At the PET-OMat-S (machine-learned potential) level, cubic YScAuGa (F-43m) shows a bulk modulus of 79 GPa.